DFT results

| formula | symmetry | theory | remark | Pockels coefficient (r33) [pm/V] | Pockels coefficient (r23) [pm/V] | Pockels coefficient (r42) [pm/V] | Pockels coefficient (r13) [pm/V] | Pockels coefficient (r51) [pm/V] |
|---|---|---|---|---|---|---|---|---|
| Y3AlS6 | Cmc21 | r2SCAN | signs depend on the cell's orientation | 2.03 | -1.33 | -0.80 | -0.80 | -0.78 |